Computed values

At the GGA-PBEsol level, vacancy-mediated Cr diffusion on the Ta sublattice in tantalum metal (Ta) (space group Im-3m) (path: the lowest for long-range travel) (remark: it may have changed its form; this method missed its lab check) shows a migration barrier at -2% biaxial strain in the (110) plane in the most favourable orientation of 1.433 eV.